DFT results

TiW(100) [bcc (100)]/Ca₂Sn(100) by r2SCAN+rVV10 (remark: this method failed a lab check: work of separation) → ideal work of separation (W_sep) 1.64 J m⁻²
Pnma TiSi(110) on Cmcm ZrSi2(001) by r2SCAN+rVV10 → ideal work of separation (W_sep) 2.24 J m⁻², shortest film–substrate distance 2.34 Å, work function of TiSi minus that of ZrSi₂ -0.32 eV
β-MoTe₂(001)/hexagonal MoS₂(0001) by r2SCAN+rVV10 (remark: this method failed a lab check: work of separation) → ideal work of separation (W_sep) 0.29 J m⁻²
Hf₅Si₃(101̄0)/ZrSiS(001) by r2SCAN+rVV10 → ideal work of separation (W_sep) 2.48 J m⁻², shortest film–substrate distance 2.43 Å, work function of Hf₅Si₃ minus that of ZrSiS -0.90 eV
ScSe(100)/triclinic HfZrO₄(101) [baddeleyite (-101)] by r2SCAN+rVV10 (remark: this method failed a lab check: work of separation) → ideal work of separation (W_sep) 0.99 J m⁻²
Ti₂AlC(0001)/InAs(110) by r2SCAN+rVV10 (remark: this method failed a lab check: work of separation) → ideal work of separation (W_sep) 2.80 J m⁻²
Co₂FeAl(100)/BaHfN₂(001) by r2SCAN+rVV10 (remark: this method failed a lab check: work of separation) → ideal work of separation (W_sep) 1.62 J m⁻²
TiGe₂(010)/YSb(100) by r2SCAN+rVV10 → ideal work of separation (W_sep) 1.23 J m⁻², shortest film–substrate distance 2.63 Å, work function of TiGe₂ minus that of YSb 0.49 eV
Fm-3m CoSi2(111) on I4/mmm NbPd3(112) by r2SCAN+rVV10 → ideal work of separation (W_sep) 3.66 J m⁻², shortest film–substrate distance 2.32 Å, work function of CoSi₂ minus that of NbPd₃ 0.31 eV
P63/mmc Ti2AlC(0001) on Pm-3m LaAlO3(110) by r2SCAN+rVV10 (remark: this method failed a lab check: work of separation) → ideal work of separation (W_sep) 2.66 J m⁻²
Cu(111)/CaZn₂P₂(0001) by r2SCAN+rVV10 (remark: this method failed a lab check: work of separation) → ideal work of separation (W_sep) 1.68 J m⁻²
cubic CdS(110)/BaHCl(101) by r2SCAN+rVV10 → ideal work of separation (W_sep) 0.63 J m⁻², shortest film–substrate distance 1.85 Å, potential step due to the interface dipole 0.76 eV
Fm-3m MgSe(100) on P4mm BaTiO3(100) by r2SCAN+rVV10 → ideal work of separation (W_sep) 0.99 J m⁻², shortest film–substrate distance 2.30 Å, potential step due to the interface dipole 0.22 eV
SnO(001)/PbS(100) by r2SCAN+rVV10 → ideal work of separation (W_sep) 0.32 J m⁻², shortest film–substrate distance 3.54 Å, potential step due to the interface dipole -0.09 eV
Cu₃Au(111)/Pt₂Si(100) interface by r2SCAN+rVV10 → separation work 2.98 J m⁻², W_ad (capped at 2γ_metal) 2.98 J m⁻², wetting angle 34 deg, vertical distance across the interface 2.08 Å
BaMgF₄(010)/BaSrTi₂O₆(100) [perovskite (110)] by r2SCAN+rVV10 → ideal work of separation (W_sep) 0.76 J m⁻², shortest film–substrate distance 2.58 Å, potential step due to the interface dipole -0.10 eV
Ru(0001)/Mo₂N(101) interface by r2SCAN+rVV10 (remark: this method failed its lab check) → separation work 4.13 J m⁻², W_ad (capped at 2γ_metal) 4.13 J m⁻², wetting angle 74 deg
Fm-3m Ir(111) on P42/mnm MgTa2O6(101) by r2SCAN+rVV10 (remark: this method failed a lab check: work of separation) → ideal work of separation (W_sep) 0.93 J m⁻²
TiN(001)/N-terminated Ta₂N(112̄1) interface by r2SCAN+rVV10 → separation work 1.80 J m⁻², W_ad (capped at 2γ_metal) 1.80 J m⁻², wetting angle 89 deg, vertical distance across the interface 1.76 Å
Bi₂Se₃(0001)/GaF₃(011̄2) by r2SCAN+rVV10 → ideal work of separation (W_sep) 0.22 J m⁻², shortest film–substrate distance 2.91 Å, potential step due to the interface dipole -0.39 eV
P6/mmm YCu5(10-10) on Cmce KO(111) by r2SCAN+rVV10 (remark: this method failed a lab check: work of separation) → ideal work of separation (W_sep) 2.55 J m⁻²
Nb₄N₅(001)/ScAl₃(111) by r2SCAN+rVV10 → ideal work of separation (W_sep) 1.76 J m⁻², shortest film–substrate distance 1.96 Å, work function of Nb₄N₅ minus that of ScAl₃ -1.24 eV
TeO₃(011̄2)/Y₃GaO₆(110) by r2SCAN+rVV10 → ideal work of separation (W_sep) 2.06 J m⁻², shortest film–substrate distance 1.86 Å, potential step due to the interface dipole 2.99 eV
Nb(110)/baddeleyite-structured ZrO₂(1̄11) interface by r2SCAN+rVV10 (remark: this method failed a lab check: a work of adhesion's change between two substrates) → separation work 2.00 J m⁻², W_ad (capped at 2γ_metal) 2.00 J m⁻², wetting angle 101 deg